1. Sc5NiN6 (space group P-3m1): DFT-PBEsol formation energy -1.65 eV per atom